Simulation summary

Q: What does DFT-HSE06 give for SrTcO<sub>3</sub> [No. 12]?
A: The cell length a is 12.60 Å, the unit-cell parameter b is 5.786 Å, the lattice parameter c is 4.240 Å, the crystal density is 5.178 g/cm3, the mean nearest-neighbour distance is 2.001 Å and the angle β between the conventional lattice vectors a and c is 104.3 degrees.

Q: What does DFT-r2SCAN give for Li<sub>2</sub>Mg<sub>2</sub>BiAs [No. 115]?
A: The cell length a is 4.555 Å and the lattice parameter c is 6.497 Å.